{"compound": "wurtzite AlN", "space_group": "P63mc", "system": "germanium–oxygen defect pair (GeAl–ON), charge -1, spin 1/2, about C1 symmetry, nucleus: Al with 4 N at 1.85 to 1.90 Å, 3.14 Å from the atom with the most spin", "method": "HSE06", "remark": "this charge is never the stable one", "²⁷Al CQ [MHz]": 3.50, "quadrupole asymmetry parameter": 0.68, "integrated spin magnetization in the atom's Voronoi volume [electrons]": 0.004, "s contribution to the site's PAW-sphere spin magnetisation [electrons]": 0.002, "p-orbital spin population in the atom's PAW sphere [electrons]": 0.002}
{"compound": "sapphire (Al2O3)", "system": "calcium–hydrogen defect pair (Ca_Al–H_i), charge +1, spin 1/2, about C1 symmetry, nucleus: Al with 6 O at 1.85 to 1.98 Å, 1.87 Å from the atom with the most spin", "method": "HSE06", "²⁷Al CQ [MHz]": -1.40, "quadrupole asymmetry parameter": 0.80, "integrated spin magnetization in the atom's Voronoi volume [electrons]": -0.005, "s contribution to the site's PAW-sphere spin magnetisation [electrons]": -0.001, "p-orbital spin population in the atom's PAW sphere [electrons]": -0.003, "d contribution to the site's PAW-sphere spin magnetisation [electrons]": -0.001}